{"formula": "Mg₂RuPt₉", "sg": "P4/mmm, No. 123", "case": "neutral V_Pt defect (site 3 of 4), simulation box of 24 atoms", "xc": "SCAN", "density of states within about 0.4 eV of the Fermi level [states/eV per atom]": 0.879}
{"formula": "Zn4STe3", "sg": "I-42m", "xc": "HSE", "calculated widest gap near the Fermi level [eV]": 2.231, "calculated gap between filled and empty levels [eV]": 2.231}